Computed values

[r²SCAN on r²SCAN+rVV10 geometries] bare Co(0001) surface, surface Co atom (bonded to 9 Co, and to Cl of the adsorbate; level with the adsorbate-free surface's top heavy atom; one of 2 alike) beside reacted ClF3 (split into Cl (on Co) and 3 × F (on Co)), adsorbate coverage of 1.19 per nm² (remark: other products may be lower): Co Bader charge (ground state) = 0.15 e, Bader charge on core-ionised Co, counting the hole's positive charge = 0.02 e, ground-state spin moment on the cobalt atom = 1.87 μB, local spin moment of Co in the presence of the core hole = 0.54 μB